GGA-PBEsol gives RbSn$_{2}$As$_{3}$O$_{12}$ in R$\bar{3}$ a computed minimum direct energy gap of 2.568 eV.
GGA-PBE gives LaScSi$_{2}$O$_{7}$ in C2 (-1% (001) biaxial strain) a computed minimum direct energy gap of 4.836 eV.
GW (G₀W₀@PBE) predicts that AlBN2 in P-4m2 has a computed minimum direct energy gap of 4.472 eV.
GW (G₀W₀@PBE) gives ordered Si$_{0.5}$Ge$_{0.5}$ in Imm2 a computed minimum direct energy gap of 0.982 eV.
r²SCAN gives WGeSiO$_{6}$ in P2 (under an applied pressure of 9 GPa) a computed minimum direct energy gap of 2.732 eV.
HSE06@PBE gives calcium palladium oxide (Ca$_{4}$PdO$_{6}$) in R$\bar{3}$c ((0001) biaxial strain, ε$_{∥}$ = -3.6%, ε$_{⊥}$ = 0) a computed minimum direct energy gap of 3.613 eV.
GGA-PBE predicts that Ti$_{3}$SiO$_{8}$ in C2/m (+1.6% (001) biaxial strain) has a computed minimum direct energy gap of 1.364 eV.
GW (G₀W₀@PBE) predicts that cesium selenide (Cs$_{2}$Se$_{3}$) in Cmc2$_{1}$ has a computed minimum direct energy gap of 1.847 eV.